Within r2SCAN+rVV10, the (11-20) MgLa$_2$NbO$_6$ surface (space group R-3, no. 148) (thickness t = 11.4 Å) (remark: doubtful: it includes the strain energy of another functional's geometry) is found to have a surface formation energy of 1.2 J/m².

Hg$_2$Zn$_3$S$_5$ (space group Cm, no. 8) was studied in DFT-r2SCAN, where its mean atomic volume equals 22 Å³/atom.

YZrCu$_2$Ga$_2$ (space group P-6m2, no. 187) was studied in PET-OMat-S (machine-learned potential), where its elastic stiffness coefficient c$_{44}$ equals 53.37 GPa, its VRH Poisson's ratio equals 0.255, its longitudinal wave velocity of the polycrystalline aggregate equals 4.960 km s⁻¹, its S-wave velocity of the polycrystalline material equals 2.846 km s⁻¹ and its θ$_D$^el equals 358.2 K.

the (100) YCo$_2$P$_2$ surface (space group P4/nmm, no. 129) (thickness t = 7.7 Å) was studied in SevenNet-0 (machine-learned potential), where its surface formation energy equals 1.1 J/m².

Within TM, the (110) surface of BeCu (space group Pm-3m) (9.4 Å film) is found to have a surface formation energy of 2.3 J/m².

Ti$_3$IrRhIn$_3$ (space group P-6, no. 174) was studied in HSE12s, where its D(E) averaged from about 0.4 eV below to about 0.4 eV above E$_F$ equals 0.302 states/eV per atom.

Antimony substituting for germanium in NbNiGe (space group I4/mmm, no. 139) (sublattice concentration 1/10) was studied in DFT-PBEsol, where its substitution energy equals 1.2 eV.

Within DFT-r2SCAN, Ru$_2$CuAl$_3$ (space group P4/mmm, no. 123) is found to have a D(E) averaged from about 0.2 eV below to about 0.2 eV above E$_F$ of 0.315 states/eV per atom.

Within DFT-PBEsol, CsRbBi$_2$H$_2$ (space group P1, no. 1) is found to have a crystallographic density D$_x$ of 5.275 g/cm3, an average distance from each atom to its closest neighbor of 2.237 Å, a mean nearest-neighbour (NN) distance of cesium for a coordination number of 3 of 3.171 Å and a mean nearest-neighbour (NN) distance of rubidium for a coordination number of 3 of 3.114 Å.

MnIrCoAl (space group F-43m, no. 216) was studied in MGGAC, where its net magnetic moment μ equals 1.1 Bohr magnetons per atom.

Manganese substituting for copper (site 1 of 4) in zeta-Cu$_{10}$Sn$_3$ (space group P6$_3$/m, no. 176) (sublattice concentration 1/20) was studied in PET-OMat-S (machine-learned potential), where its substitution energy equals 0.4 eV.

the (110) Au$_5$Ag$_2$ surface (space group C2/c, no. 15) (thickness t = 9.3 Å) was studied in HISS, where its calculated E$_{gap}$ equals 0.0 eV.

A neutral magnesium antisite on the cadmium site (site 1 of 2) in Mg$_3$Cd$_3$Zn$_2$O$_8$ (space group Amm2, no. 38) (32-atom host supercell) was studied in DFT-r2SCAN, where its calculated width of the largest electronic gap close to E$_F$ equals 1.095 eV and its calculated HOMO-LUMO gap equals 1.095 eV.

Within DFT-PBEsol, the (110) K$_2$Li$_2$SnTe$_4$ surface (space group Fmm2, no. 42) (thickness t = 8.6 Å) is found to have an average distance from each atom to its closest neighbor of 2.899 Å, a film thickness measured between the outermost atomic centers of 7.778 Å and a minimum interatomic distance of 2.704 Å.

Within WC, MgCrP2O7 (space group C2) is found to have a highest spin magnetic moment among all atomic sites of 3.746 Bohr magnetons.

The (110) surface of CrB-type YGe (space group Cmcm) (15.8 Å film) was studied in r2SCAN+D3(BJ), where its calculated E$_{gap}$ equals 0.0 eV. Measurements on bulk YGe (Cmcm) find a band gap of 0 eV (metallic, no gap).

Within DFT-r2SCAN, HfCo6Si6 (space group P6/mmm) is found to have a D(E) averaged from about 0.4 eV below to about 0.4 eV above E$_F$ of 0.511 states/eV per atom.

Within DFT-r2SCAN, Cd substituting for Mn in SrMnF5 (space group C2/c) (1 in 4) (remark: not the ground state) is found to have a net spin magnetization integrated over the cell of 11 Bohr magnetons and a highest spin magnetic moment among all atomic sites of 3.156 Bohr magnetons.

Within DFT-HSE06, a neutral Cu-on-Si antisite (5-fold site) in Sr2Pd4CuSi3 (space group P-4m2) (30-atom cell, from the pure elements) (remark: doubtful: it includes the strain energy of another functional's geometry) is found to have an E$_{form}$ of 0.9 eV.

Tellurium substituting for arsenic (next to 3 Ga and 1 In) in InGa$_2$PAs$_2$ (space group Cm, no. 8) (sublattice concentration 1/12) was studied in DFT (LDA) (remark: doubtful: it includes the strain energy of another functional's geometry), where its substitution energy equals 0.9 eV.

Within DFT-r2SCAN, the (110) RbScO$_2$ surface (space group I-42d, no. 122) (thickness t = 6.3 Å) is found to have a conduction band minimum below the vacuum level of 1.3 eV.

CaAgAsO4 (space group I-4) was studied in GW (G₀W₀@r2SCAN), where its calculated width of the largest electronic gap close to E$_F$ equals 3.922 eV and its calculated HOMO-LUMO gap equals 3.922 eV.

Phosphorus substituting for oxygen (site 1 of 3) in Al$_2$O$_3$ (space group P2$_1$/c, no. 14) (P doping level: 4.17%) was studied in DFT-PBEsol (remark: doubtful: the moment doesn't fit the electron count, so bands are partly filled on this k-mesh), where its net spin magnetization integrated over the cell equals 0.625 Bohr magnetons and its highest spin magnetic moment among all atomic sites equals 0.238 Bohr magnetons.

Within DFT-r2SCAN, Ag substituting for Si (site 1 of 2) in SiO2 (space group Ibam) (1 in 18) is found to have a unit-cell edge length a of 4.968 Å, a unit-cell parameter b of 11.05 Å, a unit-cell parameter c of 8.608 Å, an average distance from the impurity site to the 4 nearest atoms of 1.979 Å and a ΔV$_{atom}$/V$_{atom}$ of 1.337 %.